| compound | system | method | remark | shortest edge length of the pseudo-cubic unit cell [angstrom] | intermediate pseudo-cubic cell parameter [angstrom] | largest pseudocubic lattice parameter [angstrom] |
|---|---|---|---|---|---|---|
| monoclinic (P21/c) ZrO2 with Y on 6.25% of the cation sites, Ga on 6.25% of the cation sites and compensating vacancies on 3.12% of the O sites | stress-free, one quasi-random Zr28Y2Ga2O62 cell | HSE06 | not checked against measurements | 5.180 | 5.192 | 5.316 |
| polar orthorhombic (Pca21) HfO2 with Ca on 3.12% of the cation sites and compensating vacancies on 1.56% of the O sites | clamped to the polar phase's (111) plane at +1% biaxial strain, in its own lowest orientation, one quasi-random Hf31CaO63 cell | r2SCAN+rVV10 | not checked against measurements | 5.044 | 5.079 | 5.258 |
| non-polar Pbcn phase of Hf<sub>0.5</sub>Zr<sub>0.5</sub>O<sub>2</sub> with 12.5% of the cations replaced by Al and 12.5% by Ta | stress-free, Hf<sub>12</sub>Zr<sub>12</sub>Al<sub>4</sub>Ta<sub>4</sub>O<sub>64</sub> SQS supercell, one configuration | r2SCAN+rVV10 | not checked against measurements | 4.865 | 5.119 | 5.622 |
| Ge-doped monoclinic Hf<sub>0.5</sub>Zr<sub>0.5</sub>O<sub>2</sub> (P21/c) with 6.25% of cation sites substituted | film constrained in plane to the (001) net of the polar phase, biaxially strained by -2%, own lowest-energy orientation, alloy modeled by one Hf<sub>15</sub>Zr<sub>15</sub>Ge<sub>2</sub>O<sub>64</sub> SQS | LDA | not checked against measurements | 4.877 | 5.110 | 5.300 |
| Mg-doped monoclinic ZrO<sub>2</sub> (P21/c) with Mg on 3.12% of cation sites and charge-compensating vacancies on 1.56% of O sites | stress-free, Zr<sub>31</sub>MgO<sub>63</sub> SQS supercell, one configuration | PBEsol | not checked against measurements | 5.134 | 5.196 | 5.299 |
| antipolar orthorhombic (Pbca) HfO2 with Zr on 25% of the cation sites, with the dopants filling adjacent cation planes in turn, normal to the polar phase's c axis | stress-free, Hf24Zr8O64 cell | PBEsol | - | 4.998 | 5.052 | 5.226 |
| tetragonal (P42/nmc) Hf<sub>0.5</sub>Zr<sub>0.5</sub>O<sub>2</sub> doped with 3.12 at.% Ge (cation basis) | stress-free, Zr<sub>16</sub>Hf<sub>15</sub>GeO<sub>64</sub> SQS supercell, one configuration | r2SCAN | not checked against measurements | 5.070 | 5.072 | 5.213 |
| monoclinic (P21/c) ZrO2 with Pb on 3.12% of the cation sites and compensating vacancies on 1.56% of the O sites | stress-free, one quasi-random Zr31PbO63 cell | r2SCAN | not checked against measurements | 5.146 | 5.250 | 5.326 |